Simulation summary

bare ruthenium(0001), reaction [C4H7O]* + Ru(tmm)(CO)3 → [C4H7O]Ru(tmm)(CO)2* + CO (Ru(tmm)(CO)3 = tricarbonyl(trimethylenemethane)ruthenium) at a full inhibitor layer of butanal (bound by butanal → C4H7O* + ½ H2; 3.8 per nm²), 1.57 nm² supercell, gas pressure 10 Pa | transition-state theory on r2SCAN+rVV10 (remark: not checked against measurements; from a constrained structure, not a true saddle; with estimated vibrations) | log10 of net reaction events per site per second at 150 °C, disregarding competing reactions: -21.7 | log10 of net reaction events per site per second at 250 °C, disregarding competing reactions: -17.8 | log10 of net reaction events per site per second at 350 °C, disregarding competing reactions: -15.1
clean TiN(100) surface, reaction [C4H9S]* + Mo(C6H6)2 → [C4H9S]Mo(C6H6)* + C6H6 at a full inhibitor layer of butanethiol (bound by BuSH → C4H9S* + ½ H2; 5.6 per nm²), less one molecule per cell,, 1.78 nm² supercell, gas pressure 10 Pa | transition-state theory on rev-vdW-DF2//r2SCAN+rVV10 (remark: not checked against measurements; a structure isn't fully relaxed; from a constrained structure, not a true saddle; other bonds change too; the reference layer relaxed to a lower form; with estimated vibrations) | log10 of net reaction events per site per second at 150 °C, disregarding competing reactions: -39.6 | log10 of net reaction events per site per second at 250 °C, disregarding competing reactions: -32.1 | log10 of net reaction events per site per second at 350 °C, disregarding competing reactions: -27.0
a-SiO$_{2}$ slab with 4.1 surface OH per nm², reaction O-[C5H15N2Si]* + MoO2Cl2 → O-MoOCl2(O[C5H15N2Si])* at a full inhibitor layer of tris(dimethylamino)(methyl)silane (bound by SiMe(NMe2)3 + H* → SiC5H15N2* + C2H7N; 1.4 per nm²), 1.45 nm² supercell, gas pressure 10 Pa | transition-state theory on r2SCAN+rVV10 (remark: not checked against measurements; a higher saddle may lie on the way; an unconfirmed saddle; one patch of a glass that a learned potential made; other bonds change too; the product can fall back, so it assumes a further step that takes 1 s; the slab has a lower form; with estimated vibrations) | log10 of net reaction events per site per second at 250 °C, disregarding competing reactions: -4.9 | log10 of net reaction events per site per second at 400 °C, disregarding competing reactions: -7.1 | log10 of net reaction events per site per second at 550 °C, disregarding competing reactions: -8.4
bare tungsten(110), reaction [C5H14NSi]* + HfCp2Me2 → Me* + [C5H14NSi]Hf(C5H5)2Me* (HfCp2Me2 = bis(cyclopentadienyl)dimethylhafnium) at a full inhibitor layer of (dimethylamino)trimethylsilane (bound by SiMe3(NMe2) → SiC5H14N* + ½ H2; 2.0 per nm²), 1.48 nm² supercell, gas pressure 10 Pa | transition-state theory on r2SCAN+rVV10 (remark: not checked against measurements; from a constrained structure, not a true saddle; other bonds change too; the product can fall back, so it assumes a further step that takes 1 s; with estimated vibrations) | log10 of net reaction events per site per second at 150 °C, disregarding competing reactions: -17.8 | log10 of net reaction events per site per second at 250 °C, disregarding competing reactions: -15.2 | log10 of net reaction events per site per second at 350 °C, disregarding competing reactions: -14.8
a-HfO$_{2}$ slab with 6.7 surface OH per nm², reaction O-H* + HfCp(NMe2)3 → O-Hf(C5H5)(NMe2)2* + HNMe2 (HfCp(NMe2)3 = (cyclopentadienyl)tris(dimethylamido)hafnium) at a full inhibitor layer of isopropanol (bound by iPrOH + OH* → C3H7O* + H2O; 5.0 per nm²), 1.19 nm² supercell, gas pressure 10 Pa | transition-state theory on HSE06-D3(BJ)//r2SCAN+rVV10 (remark: not checked against measurements; a surface atom is drawn up, over an unknown barrier; from a constrained structure, not a true saddle; one patch of a glass that a learned potential made; the final products' energy is unknown; with estimated vibrations) | log10 of net reaction events per site per second at 150 °C, disregarding competing reactions: -76.8 | log10 of net reaction events per site per second at 250 °C, disregarding competing reactions: -63.5 | log10 of net reaction events per site per second at 350 °C, disregarding competing reactions: -54.5
a-TiO$_{2}$ slab with 4.1 surface OH per nm², reaction O-H* + Hf(NO3)4 → O-Hf(NO3)3* + HNO3, 1.46 nm² supercell, gas pressure 10 Pa | transition-state theory on optB88-vdW//r2SCAN+rVV10 (remark: r2SCAN+rVV10 missed its lab check on sticking probabilities; one patch of a glass that a learned potential made) | log10 of net reaction events per site per second at 150 °C, disregarding competing reactions: 2.4 | log10 of net reaction events per site per second at 250 °C, disregarding competing reactions: 4.0 | log10 of net reaction events per site per second at 350 °C, disregarding competing reactions: 3.8 | log10 of net reaction events per site per second at 450 °C, disregarding competing reactions: 3.4
a-Si$_{3}$N$_{4}$ slab terminated by NH$_{2}$ (4.3 nm⁻²) and NH (4.3 nm⁻²), reaction N-H* + HfI4 → N-HfI3* + HI, 1.16 nm² supercell, gas pressure 10 Pa | transition-state theory on rev-vdW-DF2//r2SCAN+rVV10 (remark: this method missed its lab check on sticking probabilities; includes a surface proton's move; its edge-sharing tetrahedra may be unusually reactive; one patch of a glass that a learned potential made; other bonds change too; the adsorbed by-product has given its proton to another atom; the slab has a lower form) | log10 of net reaction events per site per second at 150 °C, disregarding competing reactions: 0.8 | log10 of net reaction events per site per second at 250 °C, disregarding competing reactions: 2.8 | log10 of net reaction events per site per second at 350 °C, disregarding competing reactions: 3.7 | log10 of net reaction events per site per second at 450 °C, disregarding competing reactions: 3.7
amorphous Al2O3 with 7.2 OH per nm², reaction OH* + HCOOH → O2CH* + H2O, 1.11 nm² cell, gas at 10 Pa | transition-state theory on ωB97M-V//r2SCAN+rVV10 (remark: r2SCAN+rVV10 missed its lab check on sticking probabilities; includes a surface proton's move; one patch of a glass that a learned potential made; other bonds change too; the slab has a lower form; with estimated vibrations) | log10 of net reaction events per site per second at 150 °C, disregarding competing reactions: 4.2 | log10 of net reaction events per site per second at 250 °C, disregarding competing reactions: 4.4 | log10 of net reaction events per site per second at 350 °C, disregarding competing reactions: 4.2 | log10 of net reaction events per site per second at 450 °C, disregarding competing reactions: 4.1